Calculated properties

LAK on r²SCAN geometries predicts that an O atom (bonded to 4 In; 3.00 Å from the defect) at an O vacancy holding one H (charge +1; as H on metal; the missing O was bonded to 3 In and 1 Ga; nearest metals In at 2.1 Å, In at 2.3 Å, In at 2.3 Å, Ga at 2.4 Å and Ga at 3.7 Å) in a-InGaZnO (In:Ga:Zn = 3:2:1) (remark: such values missed their lab check; a learned potential made the glass) has a ¹⁷O quadrupole coupling C_Q (eQV_zz/h) of -1.54 MHz. r2SCAN gives an O atom (bonded to 2 Ga and 1 Zn; 3.46 Å from the defect) at an O vacancy holding one H (charge -1; as H on metal; the missing O was bonded to 1 Ga and 3 Zn; nearest metals Zn at 1.9 Å, Zn at 2.0 Å, Ga at 2.1 Å, Zn at 2.7 Å and Ga at 2.8 Å) in a-InGaZnO (In:Ga:Zn = 1:3:6) (remark: such values missed their lab check; a learned potential made the glass; metals trap two of the electrons, and in HSE06 such forms are almost never as stable as charge +1) a ¹⁷O quadrupole coupling C_Q (eQV_zz/h) of 3.72 MHz and a quadrupole asymmetry parameter η of 0.67. LAK on r²SCAN geometries predicts that an O atom (bonded to 3 Ga and 1 Zn; to 2 Ga and 1 Zn without the defect; 2.84 Å from the defect) at interstitial H (charge -1; as H on metal; nearest metals Ga at 1.5 Å, Zn at 2.0 Å, Ga at 3.0 Å, Ga at 3.3 Å and Ga at 3.3 Å) in Ga-Zn-O in the amorphous phase (Ga:Zn at. ratio 5:1) (remark: such values missed their lab check; a learned potential made the glass; usually not the lowest form at this charge; includes a lasting rearrangement of the glass) has a ¹⁷O quadrupole coupling C_Q (eQV_zz/h) of 3.29 MHz. r2SCAN predicts that an O atom (bonded to 2 In and 2 Zn; 3.86 Å from the defect) at interstitial H (charge -1; as a hydroxyl; nearest metals Zn at 2.4 Å, Ga at 2.4 Å, Zn at 2.4 Å, Zn at 2.7 Å and Ga at 3.1 Å) in a-InGaZnO (In:Ga:Zn = 2:1:3) (remark: such values missed their lab check; a learned potential made the glass; it may ionize in a larger cell; metals trap two of the electrons, and in HSE06 such forms are almost never as stable as charge +1) has a ¹⁷O quadrupole coupling C_Q (eQV_zz/h) of 2.64 MHz and a quadrupole asymmetry parameter η of 0.19. HSE06 on r²SCAN geometries gives an O atom (bonded to 2 In and 1 Ga; 2.89 Å from the defect) at interstitial H (charge -1; as a hydroxyl; nearest metals In at 2.7 Å, In at 2.9 Å, Ga at 3.1 Å, Ga at 3.2 Å and In at 3.2 Å) in a-InGaZnO (In:Ga:Zn = 1:2:1) (remark: such values missed their lab check; a learned potential made the glass; metals trap two of the electrons, and in HSE06 such forms are almost never as stable as charge +1; includes a lasting rearrangement of the glass) a ¹⁷O quadrupole coupling C_Q (eQV_zz/h) of 5.82 MHz. HSE06 on r²SCAN geometries gives an O atom (bonded to 2 In and 1 Ga; 2.90 Å from the defect) at interstitial H (charge +1; as a hydroxyl; nearest metals Ga at 2.2 Å, Ga at 2.4 Å, Ga at 2.5 Å, In at 2.9 Å and Ga at 3.3 Å) in In-Ga-O in the amorphous phase (In:Ga at. ratio 1:2) (remark: such values missed their lab check; a learned potential made the glass) a ¹⁷O quadrupole coupling C_Q (eQV_zz/h) of 6.22 MHz. r²SCAN with semicore states predicts that an O atom (bonded to 1 In and 2 Zn at 1.93 to 2.09 Å) in In-Zn-O in the amorphous phase (In:Zn at. ratio 1:3) (melt-quench model no. 7, without defects) (remark: such values missed their lab check; a learned potential made the glass) has a ¹⁷O quadrupole coupling C_Q (eQV_zz/h) of -3.38 MHz. LAK on r²SCAN geometries predicts that an O atom (bonded to 1 In and 2 Ga; 2.86 Å from the defect) at an O vacancy with one H 3.4 Å away (charge -1; as H on metal; the missing O was bonded to 2 In, 1 Ga and 1 Zn; the metals nearest to the vacant site are In at 1.5 Å, In at 1.8 Å, In at 2.6 Å, In at 2.8 Å and Ga at 3.4 Å) in a-InGaZnO (In:Ga:Zn = 2:3:1) (remark: such values missed their lab check; a learned potential made the glass; metals trap two of the electrons, and in HSE06 such forms are almost never as stable as charge +1) has a ¹⁷O quadrupole coupling C_Q (eQV_zz/h) of 4.24 MHz. LAK on r²SCAN geometries gives an O atom (bonded to 3 In; 3.52 Å from the defect) at an O vacancy holding one H (charge -1; as H on metal; the missing O was bonded to 4 In; nearest metals In at 2.0 Å, In at 2.5 Å, In at 2.5 Å, Ga at 2.7 Å and In at 3.2 Å) in amorphous In-Ga-Zn oxide (In:Ga:Zn = 10:1:1) (remark: such values missed their lab check; a learned potential made the glass; it may ionize in a larger cell; metals trap two of the electrons, and in HSE06 such forms are almost never as stable as charge +1; includes a lasting rearrangement of the glass) a ¹⁷O quadrupole coupling C_Q (eQV_zz/h) of 4.75 MHz. HSE06 on r²SCAN geometries gives an O atom (bonded to 3 Ga; 2.84 Å from the defect) at an O vacancy holding one H (charge -1; as H on metal; the missing O was bonded to 3 Ga; nearest metals Ga at 1.5 Å, Ga at 1.7 Å, Ga at 2.0 Å, Ga at 3.1 Å and Ga at 3.3 Å) in amorphous Ga2O3 (remark: such values missed their lab check; a learned potential made the glass; metals trap two of the electrons) a ¹⁷O quadrupole coupling C_Q (eQV_zz/h) of 5.24 MHz. LAK on r²SCAN geometries gives an O atom (bonded to 2 Ga and 1 Zn at 1.81 to 1.91 Å) in amorphous In-Ga-Zn oxide (In:Ga:Zn = 1:4:1) (defect-free, quenched sample 4) (remark: such values missed their lab check; a learned potential made the glass) a ¹⁷O quadrupole coupling C_Q (eQV_zz/h) of 5.61 MHz. r2SCAN predicts that an O atom (bonded to 1 In and 3 Zn; 3.38 Å from the defect) at interstitial H (charge -1; as a hydroxyl; nearest metals Zn at 2.2 Å, Zn at 2.4 Å, Zn at 2.5 Å, Zn at 2.5 Å and Zn at 2.6 Å) in In-Zn-O in the amorphous phase (In:Zn at. ratio 1:2) (remark: such values missed their lab check; a learned potential made the glass; it may ionize in a larger cell; metals trap two of the electrons, and in HSE06 such forms are almost never as stable as charge +1; includes a lasting rearrangement of the glass) has a ¹⁷O quadrupole coupling C_Q (eQV_zz/h) of -2.67 MHz and a quadrupole asymmetry parameter η of 0.20. LAK on r²SCAN geometries gives an O atom (bonded to 1 In and 2 Ga at 1.85 to 2.04 Å) in In-Ga-O in the amorphous phase (In:Ga at. ratio 1:5) (melt-quench model no. 5, without defects) (remark: such values missed their lab check; a learned potential made the glass) a ¹⁷O quadrupole coupling C_Q (eQV_zz/h) of 5.54 MHz. LAK on r²SCAN geometries gives an O atom (bonded to 3 In and 1 Zn; 2.77 Å from the defect) at an O vacancy holding one H (charge +1; as H on metal; the missing O was bonded to 2 In, 1 Ga and 1 Zn; nearest metals Ga at 1.6 Å, Zn at 2.1 Å, In at 2.4 Å, In at 2.5 Å and Ga at 3.2 Å) in a-InGaZnO (In:Ga:Zn = 4:1:1) (remark: such values missed their lab check; a learned potential made the glass) a ¹⁷O quadrupole coupling C_Q (eQV_zz/h) of 3.50 MHz. r2SCAN gives an O atom (bonded to 1 In, 1 Ga and 2 Zn; 3.05 Å from the defect) at an O vacancy (charge +2; the missing O was bonded to 1 In, 1 Ga and 2 Zn; nearest metals Ga at 2.0 Å, Zn at 2.1 Å, Zn at 2.5 Å, In at 2.7 Å and Ga at 3.5 Å) in a-InGaZnO (In:Ga:Zn = 1:3:2) (remark: such values missed their lab check; a learned potential made the glass; includes a lasting rearrangement of the glass; the sign means little, as η is near 1) a ¹⁷O quadrupole coupling C_Q (eQV_zz/h) of 2.56 MHz and a quadrupole asymmetry parameter η of 0.99. r2SCAN predicts that an O atom (bonded to 4 In; 2.98 Å from the defect) at an O vacancy holding one H (charge +1; as H on metal; the missing O was bonded to 4 In; nearest metals In at 2.2 Å, In at 2.4 Å, In at 2.6 Å, In at 2.7 Å and Ga at 2.9 Å) in In-Ga-O in the amorphous phase (In:Ga at. ratio 3:1) (remark: such values missed their lab check; a learned potential made the glass) has a ¹⁷O quadrupole coupling C_Q (eQV_zz/h) of 2.48 MHz and a quadrupole asymmetry parameter η of 0.56. HSE06 on r²SCAN geometries predicts that an O atom (bonded to 4 In; 3.29 Å from the defect) at an O vacancy holding two H (charge +2; as one H on metal and a hydroxyl; the missing O was bonded to 2 In and 2 Zn; nearest metals Zn at 2.2 Å, In at 2.2 Å, Zn at 2.3 Å, In at 2.6 Å and In at 2.9 Å) in In-Zn-O in the amorphous phase (In:Zn at. ratio 2:1) (remark: such values missed their lab check; a learned potential made the glass; includes a lasting rearrangement of the glass) has a ¹⁷O quadrupole coupling C_Q (eQV_zz/h) of -1.67 MHz. LAK on r²SCAN geometries gives an O atom (bonded to 1 In and 2 Zn; 3.03 Å from the defect) at an O vacancy holding one H (charge -1; as H on metal; the missing O was bonded to 1 In, 1 Ga and 2 Zn; nearest metals Ga at 1.9 Å, Zn at 2.1 Å, In at 2.4 Å, Zn at 2.6 Å and In at 3.3 Å) in a-InGaZnO (In:Ga:Zn = 1:1:4) (remark: such values missed their lab check; a learned potential made the glass; it may ionize in a larger cell; metals trap two of the electrons, and in HSE06 such forms are almost never as stable as charge +1) a ¹⁷O quadrupole coupling C_Q (eQV_zz/h) of 5.05 MHz. r²SCAN with semicore states predicts that an O atom (bonded to 1 Ga and 3 Zn at 1.91 to 2.05 Å) in a-InGaZnO (In:Ga:Zn = 5:1:6) (melt-quench model no. 7, without defects) (remark: such values missed their lab check; a learned potential made the glass) has a ¹⁷O quadrupole coupling C_Q (eQV_zz/h) of 2.57 MHz. LAK on r²SCAN geometries gives an O atom (bonded to 3 Ga and 1 Zn; to 2 Ga and 1 Zn without the defect; 3.47 Å from the defect) at interstitial H (charge -1; as a hydroxyl; nearest metals Zn at 2.4 Å, Ga at 2.4 Å, Ga at 2.4 Å, Zn at 2.5 Å and Ga at 2.6 Å) in Ga-Zn-O in the amorphous phase (Ga:Zn at. ratio 2:1) (remark: such values missed their lab check; a learned potential made the glass; metals trap two of the electrons; includes a lasting rearrangement of the glass) a ¹⁷O quadrupole coupling C_Q (eQV_zz/h) of -1.70 MHz. r2SCAN predicts that an O atom (bonded to 3 In; 3.51 Å from the defect) at an O vacancy with one H 4.4 Å away (charge +1; as H on metal; the missing O was bonded to 1 In and 2 Ga; the metals nearest to the vacant site are Ga at 2.1 Å, Ga at 2.5 Å, In at 2.7 Å, In at 3.1 Å and Ga at 3.2 Å) in In-Ga-O in the amorphous phase (In:Ga at. ratio 2:1) (remark: such values missed their lab check; a learned potential made the glass) has a ¹⁷O quadrupole coupling C_Q (eQV_zz/h) of 6.04 MHz and a quadrupole asymmetry parameter η of 0.61. r²SCAN with semicore states gives an O atom (bonded to 1 Ga and 3 Zn at 1.87 to 2.13 Å) (the lower in coupling of 2 such) in amorphous Ga-Zn oxide (Ga:Zn = 1:2) (defect-free, quenched sample 7) (remark: such values missed their lab check; a learned potential made the glass) a ¹⁷O quadrupole coupling C_Q (eQV_zz/h) of -3.16 MHz. r2SCAN predicts that an O atom (bonded to 1 In and 3 Zn; 3.62 Å from the defect) at an O vacancy (charge 0; the missing O was bonded to 4 Zn; nearest metals Zn at 1.6 Å, Zn at 1.8 Å, Zn at 1.8 Å, Zn at 2.2 Å and Zn at 2.7 Å) in amorphous In-Zn oxide (In:Zn = 1:5) (remark: such values missed their lab check; a learned potential made the glass; it may ionize in a larger cell) has a ¹⁷O quadrupole coupling C_Q (eQV_zz/h) of 2.54 MHz and a quadrupole asymmetry parameter η of 0.71. r2SCAN predicts that an O atom (bonded to 2 In and 2 Zn; 3.66 Å from the defect) at an O vacancy holding two H (charge 0; as two H on metals; the missing O was bonded to 3 In; nearest metals In at 2.0 Å, In at 2.1 Å, In at 2.2 Å, In at 3.3 Å and Zn at 3.3 Å) in In-Zn-O in the amorphous phase (In:Zn at. ratio 5:1) (remark: such values missed their lab check; a learned potential made the glass) has a ¹⁷O quadrupole coupling C_Q (eQV_zz/h) of 3.34 MHz and a quadrupole asymmetry parameter η of 0.50.